Simulation summary

Compound  Space group  Case  Theory  Remark  Result
ordered Hf₀.₅Ti₀.₅Se₁.₅Te₀.₅  Pm  neutral vacancy on the Se sublattice (V_{Se}) (site 2 of 3), supercell size: 24 atoms  r2SCAN  -  D(E) averaged from about 0.4 eV below to about 0.4 eV above E_F 0.484 states/eV per atom
CdY₂Ge₂  P4/mbm  Ga substitutional on Ge (Ga_{Ge}), 1 out of 12  optPBE-vdW  -  D(E) averaged from about 0.4 eV below to about 0.4 eV above E_F 0.358 states/eV per atom
ordered Hf₀.₇₅Zr₀.₂₅Co  R3̄m  -  PBEsol  -  D(E) averaged from about 0.4 eV below to about 0.4 eV above E_F 0.991 states/eV per atom; spin polarisation in the vicinity of the Fermi level -5.17 %; largest single-site spin moment (m_max) 0.637 Bohr magnetons
Al₂NiPt₃  C2/m  Ir substitutional on Pt (Ir_{Pt}) (next to 6 Al, 2 Ni and 4 Pt), 1 out of 18  r²SCAN+SOC  -  D(E) averaged from about 0.4 eV below to about 0.4 eV above E_F 0.416 states/eV per atom
In₄AgAu  P4/mmm  Pt substitutional on Ag (Pt_{Ag}), 1 out of 4  HSE06  -  D(E) averaged from about 0.4 eV below to about 0.4 eV above E_F 0.301 states/eV per atom
BaRhIrSn2  F222  -  PBEsol  doubtful: it relaxed to a cell whose proportions differ from the given one's by over 8%  D(E) averaged from about 0.4 eV below to about 0.4 eV above E_F 0.481 states/eV per atom
Ir₃Ru  C2/m  neutral antisite Ru on the Ir sublattice (Ru_{Ir}) (site 3 of 3), supercell size: 32 atoms  HSE06  -  D(E) averaged from about 0.4 eV below to about 0.4 eV above E_F 0.707 states/eV per atom
InPd₃  Pm3̄m  Be substitutional on Pd (Be_{Pd}), 1 out of 24  LDA  -  D(E) averaged from about 0.4 eV below to about 0.4 eV above E_F 0.619 states/eV per atom
Ni₅Ir₄  I4/mmm  -  PBEsol  -  D(E) averaged from about 0.4 eV below to about 0.4 eV above E_F 1.454 states/eV per atom
ordered W₀.₅Mo₀.₅  R3  neutral vacancy on the W sublattice (V_{W}) (14-fold site), supercell size: 32 atoms  r2SCAN  -  D(E) averaged from about 0.4 eV below to about 0.4 eV above E_F 0.565 states/eV per atom
Cu₃Pt₅  R3̄m  Pd substitutional on Pt (Pd_{Pt}) (site 2 of 3), 20% Pd-doped  LDA (VWN)  -  D(E) averaged from about 0.4 eV below to about 0.4 eV above E_F 0.738 states/eV per atom
Cu₂SbTe₃  Cc  -  SOGGA11  -  D(E) averaged from about 0.4 eV below to about 0.4 eV above E_F 0.484 states/eV per atom